tetragonal BaSr3S4 (P4/mmm, no. 123), V_Sr⁰ (site 2 of 2), 32-atom cell, from the pure elements by LDA (remark: doubtful: it includes the strain energy of another functional's geometry) → defect formation energy 7.53 eV
tetragonal La2Au4Ga3Sb (P-4m2, no. 115), Ga_La⁰, 30-atom cell, from the pure elements by r²SCAN → defect formation energy 3.94 eV